bare TiN(100), surface Ti atom (bonded to 5 N, and to N of the adsorbate; level with the adsorbate-free surface's top heavy atom; one of 2 alike) beside intact adsorbed Zr(NMe2)4, coverage 0.86 per nm² by PBEsol ΔSCF on r²SCAN+rVV10 geometries (remark: its lab check passed, but had no case like this) -> ΔEB(Ti 2p3/2) relative to the substrate line 0.14 eV
clean (001) face of TiSi2 in the C54 structure, surface Ti atom (bonded to H and 8 Si, and to Ge of the adsorbate; level with the adsorbate-free surface's top heavy atom; one of 2 alike) beside intact adsorbed GeH4, coverage 0.64 × 10¹⁴ cm⁻² by PBEsol ΔSCF on r²SCAN+rVV10 geometries (remark: its lab check passed, but had no case like this; the thin slab distorts; the surface is metastable, as it has a lower form; partly dissociated, with a bond stretched by over 18%; at best metastable, as a reacted form is lower) -> ΔEB(Ti 2p3/2) relative to the substrate line 0.55 eV